First-principles data

Ga(C3H6NO3)(H2O)4²⁺ (aq), octahedral, singlet, ligand bound by 1 amine N and 1 carboxyl O, protonated at alcohol O; ligand, in any protonation state: L-serinate by B3LYP-D4/C-PCM with no outer waters => O–H bond length for the most positively charged H 0.974 angstrom, zero-point energy (ZPE) 542.2 kJ mol⁻¹, ligancy of Ga 6
Ga(C5HF6O2)(H2O)4²⁺ (aq), octahedral, singlet, ligand bound by 2 carbonyl O; ligand, in any protonation state: hexafluoroacetylacetonate by B3LYP-D4/C-PCM with no outer waters => O–H bond length for the most positively charged H 0.975 angstrom, zero-point energy (ZPE) 441.2 kJ mol⁻¹, ligancy of Ga 6
[Ti(CH3O3S)(OH)3(H2O)2] in water, distorted octahedral, singlet, ligand bound by 1 sulfuryl O; ligand, in any protonation state: methanesulfonate by B3LYP-D4/C-PCM with no outer waters => O–H bond length for the most positively charged H 0.971 angstrom, zero-point energy (ZPE) 365.8 kJ mol⁻¹, ligancy of Ti 6
aqueous [Ga(H2O)6]³⁺ ion, octahedrally coordinated, singlet spin state by B3LYP-D4/C-PCM with no outer waters => O–H bond length for the most positively charged H 0.974 angstrom, zero-point energy (ZPE) 399.4 kJ mol⁻¹, ligancy of Ga 6
aqueous [Ru(C3H10N2)(H2O)4]³⁺ ion, octahedral, doublet, ligand bound by 2 amine N; ligand, in any protonation state: 1,3-diaminopropane by B3LYP-D4/C-PCM with no outer waters => O–H bond length for the most positively charged H 0.974 angstrom, zero-point energy (ZPE) 654.8 kJ mol⁻¹, ligancy of Ru 6
aqueous [Co(CH5N)(H2O)5]²⁺, octahedral, quartet, ligand bound by 1 amine N; ligand, in any protonation state: methylamine by B3LYP-D4/C-PCM with no outer waters => O–H bond length for the most positively charged H 0.971 angstrom, zero-point energy (ZPE) 497.9 kJ mol⁻¹, ligancy of Co 6
[Cd(C3H4N2)(OH)(H2O)4]⁺(aq), octahedral, singlet, ligand bound by 1 ring N, protonated at ring N; ligand, in any protonation state: imidazole by B3LYP-D4/C-PCM with no outer waters => O–H bond length for the most positively charged H 0.970 angstrom, zero-point energy (ZPE) 469.8 kJ mol⁻¹, ligancy of Cd 6
aqueous [CrF(H2O)5]⁺, octahedral, quintet by B3LYP-D4/C-PCM with no outer waters => O–H bond length for the most positively charged H 0.972 angstrom, zero-point energy (ZPE) 317.4 kJ mol⁻¹, ligancy of Cr 6